Calculated properties

(10-14) surface of MnCl2, reaction Mn* + 2 Cl* + dmpe(g) → Mn vacancy + MnCl2(dmpe)(g) (dmpe = 1,2-bis(dimethylphosphino)ethane) at a top Mn atom (originally bonded to 5 Cl), surface unit cell of 1.58 nm²
functional: rev-vdW-DF2//r2SCAN+rVV10
remark: not checked against measurements
overall ΔE per removed atom: 0.56 eV

cadmium(II) telluride [F-43m], uniaxial deformation normal to the (111) planes, Poisson effect suppressed
functional: r2SCAN meta-GGA
small-strain constrained modulus: 67 GPa